Calculated properties

Calculations on Na2SrBr4 in C2/m with PET-OMAD-S (machine-learned potential) yield an enthalpy of formation of -1.9 eV atom⁻¹.

Calculations on InAl3Ga3P4Sb3 in Cm (+3% biaxial strain in the (001) plane) with HSE06 (remark: without LO-TO splitting) yield a highest optical phonon frequency at Γ of 402 cm^-1.